DFT results

* GeSc2Te4, sheet: HSEsol ionization potential 5.8 eV
* ordered MoS1.5Se0.5, nanosheet, -1.5% uniaxial strain along a shortest lattice vector: GGA-PBEsol (remark: doubtful) ionization potential 5.6 eV
* ScSb3Se4Te2, nanosheet: GGA-PBE (remark: doubtful) ionization potential 5.1 eV
* PtS2, nanosheet: HSEsol ionization potential 7.0 eV
* SnS, sheet: HSE06@PBE ionization potential 4.6 eV
* BiIn2SbTe6, nanosheet, +1% uniaxial strain along a shortest lattice vector: SCAN ionization potential 5.3 eV
* GeSb2Se2Te2, sheet: DFT-LDA (remark: doubtful) ionization potential 4.6 eV
* Sb3GaSe4Te2, nanosheet: PW91 (remark: doubtful: the k-points may have missed a band edge, or a crossing of bands) ionization potential 5.1 eV
* InScSTe2, nanosheet: GGA-PBEsol (remark: doubtful) ionization potential 4.9 eV
* GeSe, nanosheet, +0.5% biaxial strain in its plane: GGA-PBE (remark: doubtful) ionization potential 5.6 eV
* ZrAsBr, nanosheet, -1.2% uniaxial strain in its plane, at right angles to a shortest lattice vector: GGA-PBEsol (remark: doubtful) ionization potential 5.1 eV
* CaCl2, nanosheet: r²SCAN ionization potential 8.6 eV
* ordered W0.5Mo0.5Se2, nanosheet: r²SCAN ionization potential 5.5 eV
* HfSn2SSe5, nanosheet, +1.5% biaxial strain in its plane: GGA-PBEsol ionization potential 6.0 eV
* Sn3ZnO4, nanosheet, +4.5% biaxial strain in its plane: GGA-PBEsol (remark: doubtful) ionization potential 5.1 eV
* SnPtSe4, nanosheet, -3% biaxial strain in its plane: GGA-PBE ionization potential 5.3 eV
* PbTiBr6, nanosheet, +3.2% uniaxial strain along a shortest lattice vector: GGA-PBEsol ionization potential 6.7 eV
* ordered In0.5Ga0.5Se, nanosheet: GGA-PBE (remark: doubtful) ionization potential 5.8 eV
* ordered TiS1.5Se0.5, nanosheet: r2SCAN+SOC ionization potential 5.7 eV
* GeSSe, nanosheet: r²SCAN (remark: doubtful) ionization potential 6.3 eV
* Pb3Ge5S3Se5, nanosheet: HSEsol (remark: doubtful) ionization potential 5.5 eV
* SnPbSe2, nanosheet: GGA-PBEsol (remark: doubtful) ionization potential 4.2 eV
* BiSbSeTe2, sheet: GGA-PBE (remark: doubtful) ionization potential 5.3 eV
* ZrS2, sheet: DFT-LDA ionization potential 6.5 eV
* Cs2O, nanosheet: GGA-PBEsol ionization potential 1.9 eV
* Bi3SbSeSTe4, sheet: PBE+D3 (remark: doubtful) ionization potential 5.3 eV
* PbCl2, nanosheet: GGA-PBE ionization potential 7.5 eV
* ordered In0.75Ga0.25Te0.5Se0.5, nanosheet, -1% uniaxial strain in its plane, at right angles to a shortest lattice vector: GGA-PBEsol (remark: doubtful) ionization potential 5.6 eV
* ordered Hf0.5Ti0.5S3, nanosheet, -2% biaxial strain in its plane: r²SCAN (remark: doubtful) ionization potential 5.8 eV
* ZrSe2, nanosheet, -2.4% uniaxial strain along a shortest lattice vector: GGA-PBEsol ionization potential 5.3 eV
* BiSb3S6, nanosheet: HSE (remark: doubtful: the cells may differ in a second way, such as a distortion that only some of them made, so their differences needn't come from the stated change) ionization potential 5.9 eV
* GeBiInSe4, nanosheet: GGA-PBEsol ionization potential 5.6 eV